DFT results

| formula | symmetry | case | functional | remark | result |
|---|---|---|---|---|---|
| hydroxylated α-Al2O3(0001), with 15.3 bridging OH per nm² | - | band of the bend of CH bonded to two C (mixed with the bend of CH bonded to two C and Hf; the 7th highest in wavenumber of 7 such; one mode per cell) at the reacting site after the step O-H* + Hf(MeCp)2Me(OMe) → O-Hf(MeCp)2(OMe)* + CH4, 1.4 nm² cell | r2SCAN+rVV10 | not checked against measurements; the product may have lower forms | infrared band strength per cell for out-of-plane polarisation 0.0 km/mol |
| amorphous InGaZnO4 | - | O atom (bonded to 3 In and 1 Zn; 3.73 Å from the defect) at interstitial H (charge +1; as a hydroxyl; nearest metals Zn at 2.6 Å, In at 2.6 Å, Ga at 2.6 Å, In at 2.7 Å and Zn at 2.8 Å) | LAK on r2SCAN geometries | such values missed their lab check; a learned potential made the glass; includes a lasting rearrangement of the glass | ¹⁷O quadrupolar coupling constant C_Q 1.38 MHz |
| bare MgO(100) surface | - | surface O atom (bonded to 4 Mg, and to N of the adsorbate; 0.6 Å above the adsorbate-free surface's top heavy atom) beside reacted NF3 (split into FN (on Mg and O) and 2 × F (on Mg)), surface coverage 0.71 nm⁻² | r2SCAN on r2SCAN+rVV10 geometries | other products may be lower; less sure, as electrons probably drifted into a level that the hole pulls down | Bader charge of O with the core hole (hole charge included) -0.59 e |
| amorphous indium zinc oxide with an atomic In:Zn ratio of 2:1 | - | In atom (bonded to 6 O; 3.96 Å from the defect) at an O vacancy (charge +2; the missing O was bonded to 3 In; nearest metals In at 2.1 Å, In at 2.5 Å, In at 2.8 Å, Zn at 3.0 Å and Zn at 3.3 Å) | r2SCAN | not checked against measurements; a learned potential made the glass; includes a lasting rearrangement of the glass; without the cell's charged background, about 0.2 eV higher per unit of positive charge; with the core hole its sign may differ | initial-state indium 1s core-electron binding energy minus its mean value in the film without defects 0.39 eV; initial-state In 1s core-level binding energy shift relative to the same atom in the defect-free structure 0.04 eV |
| amorphous indium gallium oxide with an atomic In:Ga ratio of 2:1 | - | pristine structure | LAK ΔSCF on r2SCAN geometries | such values missed their lab check; a learned potential made the glass | ΔΔE_B(O 1s − Ga 2p), site mean, relative to crystalline β-Ga₂O₃, averaged over 8 quenched samples -0.42 eV; Δ⟨EB(O 1s) − EB(Ga 2p)⟩ relative to crystalline β-Ga₂O₃, minimum of 8 quenched samples -0.52 eV; change in the average core-level binding-energy difference O 1s minus Ga 2p from crystalline β-Ga₂O₃, maximum among 8 quenched samples -0.34 eV; 1σ scatter of the shift in mean BE(O 1s) − mean BE(Ga 2p) over 8 quenched structures 0.06 eV; average over 8 quenched samples of the change in the mean O 1s less In 3d binding-energy difference relative to crystalline In₂O₃ -0.01 eV; change in the mean O 1s − In 3d binding-energy difference relative to crystalline In₂O₃, lowest of 8 quenched samples -0.12 eV |
| Mg-for-Hf substitution at the (100)-plane 180° ferroelectric domain wall in o-phase (Pca2_1) HfO₂ | - | tetragonal order reversed, polar layers in registry, q = -2 e, defect site (0, 0, 0) referred to the non-polar parent cell, 1 defect / 51 Å² of wall | r2SCAN on r2SCAN+rVV10 geometries | not checked against measurements; uncorrected for its images' field, which can attract the wall | Eb to the domain wall (positive if attractive) 0.293 eV; absolute domain-to-domain energy difference of the defect 0.002 eV |
| bare Cu₂O(111) surface | - | surface Cu atom (bonded to O, and to N of the adsorbate; 0.3 Å below the adsorbate-free surface's top heavy atom) beside intact adsorbed SiMe2(NMe2)2, surface coverage 0.81 nm⁻² | PBEsol ΔSCF on r2SCAN+rVV10 geometries | its lab check passed, but had no case like this; another termination may be more stable; the surface is metastable, as it has a lower form; less sure for a transition metal in a compound | EB(Cu 2p3/2) − EB(substrate Cu 2p3/2) 0.29 eV |
| otherwise clean Si(001)-2×1 under +3.0% in-plane strain | - | reaction SiH3* → SiH2* + H* (decomposition of an adsorbed fragment; the group's H moves to a surface Si atom that is two bonds from its site) at the two atoms of one dimer (Si-SiH3 and Si-H), 2.51 nm² slab cell | RPBE//r2SCAN+rVV10 | r2SCAN+rVV10 missed its lab check on barriers; a bare dimer is flat rather than buckled in some state; a spin crossing wasn't calculated; its electronic state is in doubt; on this stretched face a flat dimer may be lower | reverse activation energy 0.41 eV |
| V_As+H near the interface of Al₂O₃ and Ga-terminated GaAs(001) | - | 1.7 Å deep in GaAs, from interface 1 at its cation-terminated top (001) face bordering Al₂O₃ | r2SCAN | one site in one model; the passivant doesn't stay bonded at the defect; includes a wider rearrangement of the stack; its depth differs with its charge; the same calculation in HSE06 missed its lab check | thermodynamic charge transition level ε(+2/0) referenced to the GaAs valence band maximum 0.10 eV |
| cubic Y2O3 | Ia-3 | Ge on Y's site next to interstitial O, in its lowest form at each charge | r2SCAN | not checked against measurements | lowest eigenvalue of the elastic dipole tensor in charge state +1, with the Fermi level at the VBM (positive for lattice expansion) -7.5 eV; second-largest principal value of the elastic dipole tensor Pij at q = +1 with the Fermi level at the valence band edge (positive sign for expansion) -6.5 eV; most positive principal value of the elastic dipole tensor for charge state +1, Fermi level pinned at the VBM (positive for an expansive defect) -0.9 eV |
| Ru/Au(111) (single adatom, B step, triangular microfacet) | - | - | transition-state theory on RPBE with r2SCAN+rVV10's prefactor | the same calculation in r2SCAN+rVV10 missed its lab check on barriers; a lower site may have been missed; the adatom is metastable, as it's lower once it enters or rearranges the surface | rate constant k(25 °C) per path for hops along the step's lower edge 7200 s⁻¹; rate constant k(100 °C) per path for hops along the step's lower edge 380000 s⁻¹; rate constant k(250 °C) per path for hops along the step's lower edge 3.5e+07 s⁻¹; rate constant k(400 °C) per path for hops along the step's lower edge 4.3e+08 s⁻¹ |
| a 6-atom Re cluster on bare CoSi2(111), ending in a Si-Co-Si trilayer | - | unreacted with the surface | r2SCAN+rVV10 | this method missed its lab check; a much lower form counts as reacted only by a slightly stretched bond; rests on an intact structure that is metastable against reacting with the surface; the flat form isn't level | energy of the non-flat (heaped or upright) geometry referenced to the flat-lying geometry 0.63 eV |